| Compound | Functional | Remark | Result |
|---|---|---|---|
| PtTe (0001) (R-3m) on Ta₂O₅ (110) (C2/c) | r²SCAN+rVV10 | - | shortest interfacial contact distance 2.94 angstrom; interfacial dipole -0.72 eV |
| WC (10-11) (P-6m2)/GeS (100) (Pnma) | r²SCAN+rVV10 with HSE06 band edges | this method failed a lab check: a barrier's change between two metals on one substrate | n-SBH 0.52 eV; p-SBH 1.17 eV |